r²SCAN with HSE06 band edges run on defect spinel Ti3Zn2O8, point defect V_O, Wyckoff position 24e at (0.11, 0.14, 0.39) (remark: further charges may be stable) finished: transition level (2+/0) above E_v = 3.46 eV, transition level (2+/0) below E_c = 0.95 eV